DFT results

## RbAlS2 [Immm, no. 71]
r²SCAN+D3(BJ) results
conduction-band effective mass: 0.35 m₀

## pyrochlore-type La2Zr2O7, +2% biaxial strain in the (001) plane, other dimensions held
SCAN results
conduction-band effective mass: 1.01 m₀